Computed values

KTl₂BrF₂ in P2₁/m, no. 11 / r²SCAN+rVV10 shifted to the HSE06 gap / refractive index n (λ → ∞): 1.99 / high-frequency dielectric constant: 3.98 / refractive index n (λ = 589 nm): 2.09 / long-wavelength Δn: 0.128 / 589 nm birefringence: 0.161 / Abbe number: 14